Calculated properties

When cyclo[CH(SiH2)CHCHCHCH] adsorbed on Ni/Si-terminated NiSi(010) (axes b < a < c) is calculated with rev-vdW-DF2, the shortest bond from adsorbate Si to surface Ni is 2.30 Å, the shortest bond from adsorbate H to surface Ni is 1.67 Å, the shortest bond from adsorbate C to surface Si is 1.92 Å, the shortest bond from adsorbate C to surface Ni is 2.15 Å, the longest Si-H bond length within the adsorbate is 1.61 Å and the Si-C bond length within the adsorbate is 1.91 Å.

When SiF2 adsorbed on bare NiAl(110) (coverage 1.08 per nm², intact) is calculated with rev-vdW-DF2, the shortest bond from adsorbate Si to surface Ni is 2.25 Å.

When a cyclo[CH(SiH₃)CHCHCHCH] adsorbate on Ni-terminated Ni₂Si(100) in the δ phase (setting with b < a < c) is calculated with rev-vdW-DF2, the shortest bond from adsorbate Si to surface Ni is 2.24 Å, the shortest bond from adsorbate H to surface Ni is 1.56 Å, the shortest bond from adsorbate C to surface Ni is 2.07 Å, the longest Si-H bond length within the adsorbate is 1.78 Å, the Si-C bond length within the adsorbate is 1.91 Å and the longest C-C bond length within the adsorbate is 1.52 Å.

When SiH4 adsorbed on Ni(111) is calculated with rev-vdW-DF2 (remark: some starts fell apart, so it may be short-lived), the shortest bond from adsorbate Si to surface Ni is 2.21 Å, the shortest bond from adsorbate H to surface Ni is 1.54 Å and the longest Si-H bond length within the adsorbate is 1.81 Å.